First-principles data

At the r2SCAN ΔSCF on r2SCAN+rVV10 geometries level, a surface Hf atom (bonded to 5 O, and to Cl of the adsorbate; 0.9 Å below the adsorbate-free surface's top heavy atom; one of 2 alike) beside the adsorbed product of the step HfCl3* → HfCl2* + Cl* (earlier: HfCl4 dissociates at its bond to Cl) on clean monoclinic HfO2(-111) slab (at a coverage of 0.76/nm²) (remark: its lab check passed, but had no case like this; the product may have lower forms; less sure for a transition metal in a compound) shows a Hf 4f7/2 binding energy shift relative to the substrate peak of 0.11 eV, a Hf 4f7/2 initial-state shift vs. the substrate line of 0.03 eV and a screening component of the substrate-referenced hafnium 4f7/2 binding-energy shift of 0.08 eV.